Computed values

Crystal, System, Functional, Remark, Result
"Si(100)-(2×1), with one Cl on each dimer atom", "etch step FNO(g) → F (held as an anion, near the surface but with no covalent bond to it) + NO (near the surface, with no covalent bond to it), with none of the surface's bonds parted, where the NO is held as a cation (the first reaction of FNO near the Si-Si back bond of (*Si)2(*SiCl)SiCl), 1.18 nm² cell", r²SCAN+rVV10, "its k-points omit Γ, so the gap may be too wide", slab HOMO energy vs. vacuum before the reaction step -6.21 eV; E_LUMO − E_vac of the slab before reaction -4.71 eV
"F/H-terminated GaN(10-10) (one F per surface Ga, one H per surface N)", "etch step *GaF + HCl(g) → *GaF-Cl + H (on 1 N) (HCl splitting its H-Cl bond), simulation box with 0.99 nm² in-plane area", r²SCAN+rVV10, -, slab HOMO energy vs. vacuum before the reaction step -8.09 eV; E_LUMO − E_vac of the slab before reaction -5.20 eV; outward dipole moment of the cell at the TS relative to the unreacted surface -0.06 e Å
fluorinated cubic bixbyite In2O3(111) with F density 10.1 nm⁻², "etch step *InF3 + *O + HF(g) + HF(g) → *InF3-F + *O-H + HF(g) (HF splitting its H-F bond over InF3 and O, with a second HF as the proton's relay), at a site with one In that starts bonded to O at 2.09, O at 2.17, O at 2.29, F at 2.11, F at 2.16 and F at 2.24 Å, 1.78 nm² cell", r²SCAN+rVV10, "one edge is a state of the slab's back; the surface has many forms, and lower ones may exist", slab HOMO energy vs. vacuum before the reaction step -7.67 eV; E_LUMO − E_vac of the slab before reaction -6.16 eV
"NH2/OH/NH-terminated a-Si2N2O (1.7, 3.4 and 3.4 groups/nm², respectively)", "etch step (*NH)2(*O)SiF + HF(g) + NH3(g) → (*NH)2SiF2 + *OH + NH3(g) (HF breaking the Si-O back bond, with NH3 as the proton's relay), initial-state bond distances at the Si site: 1.59 Å to F, 1.64 Å to O, 1.69 and 1.71 Å to N, with the 1.64 Å bond breaking, surface cell of 1.18 nm²", r²SCAN+rVV10, "one patch of a glass that a learned potential made; one site of one small amorphous model; the surface is metastable, as it has a lower form", slab HOMO energy vs. vacuum before the reaction step -5.53 eV; E_LUMO − E_vac of the slab before reaction -1.09 eV
(100) germanium with a 2×1 dimer reconstruction and every dimer atom singly Br-terminated, "etch step Br2(g) → Br (on a further Ge) + Br (on the site's neighbour Ge and the site's own Ge), with the surface's Ge-Ge (the named bond) parted (the first reaction of Br2 near the Ge-Ge back bond of (*Ge)2(*GeBr)GeBr), simulation box with 1.28 nm² in-plane area", r²SCAN+rVV10, "its k-points omit Γ, so the gap may be too wide", slab HOMO energy vs. vacuum before the reaction step -6.04 eV; E_LUMO − E_vac of the slab before reaction -4.78 eV
(100)-oriented Si0.5Ge0.5 with a 2×1 surface whose dimer atoms each carry one F, "etch step (*Ge)(*Si)(*SiF)GeF + HF(g) → (*Ge)(*SiF)GeF2 + *SiH (HF breaking the Ge-Si back bond), bond cleavage at the Ge initially bound to F (1.75 Å), Si (2.40 Å), Si (2.47 Å) and Ge (2.44 Å), the broken bond being 2.40 Å long, 1.22 nm² cell", r²SCAN+rVV10, "its k-points omit Γ, so the gap may be too wide; one random arrangement of the alloy", slab HOMO energy vs. vacuum before the reaction step -7.05 eV; E_LUMO − E_vac of the slab before reaction -5.64 eV
(101)-oriented alpha-cristobalite SiO2 with a silanol number of 4.9 OH/nm2 (all single silanols), "reaction Ga-O-H* + ZnEt2 → Ga-O-ZnEt* + C2H6 (next cycle's ligand exchange; following O-H* + GaMe3 → O-GaMe2* + CH4 and then O-GaMe2* + H2O → O-GaMe(OH)* + CH4 and then O-GaMe(OH)* + H2O → O-Ga(OH)2* + CH4; the grafted Ga is bonded to one O and one OH of the surface), simulation box cross-sectional area: 1.63 nm2", r²SCAN+rVV10, the starting surface has a lower form, "top of the slab's occupied states referenced to vacuum after the step once any gaseous product has left -6.50 eV; slab LUMO energy relative to vacuum after the reaction step (any gaseous product removed) -1.74 eV; reaction-induced change in the cell's outward surface dipole, with any gaseous byproduct removed, relative to the surface before the step -0.13 e Å"
β-Si3N4(0001) with 6.0 NH2 and 6.0 NH per nm², "reaction N-SiH(NMe2)2* + NH3 + NH3 → N-SiH(NH2)(NMe2)* + HNMe2 + NH3 (co-reactant's ligand exchange; following N-H* + SiH(NMe2)3 → N-SiH(NMe2)2* + HNMe2; the grafted Si is bonded to one NH of the surface), 1.50 nm² cell", r²SCAN+rVV10, -, "top of the slab's occupied states referenced to vacuum after the step once any gaseous product has left -4.68 eV; slab LUMO energy relative to vacuum after the reaction step (any gaseous product removed) -0.79 eV; reaction-induced change in the cell's outward surface dipole, with any gaseous byproduct removed, relative to the surface before the step -0.24 e Å"